Simulation summary

With LDA, we obtain for Mg₂LaSnGe (I4mm, no. 107) a density of states within about 0.2 eV of the Fermi level of 0.417 states/eV per atom.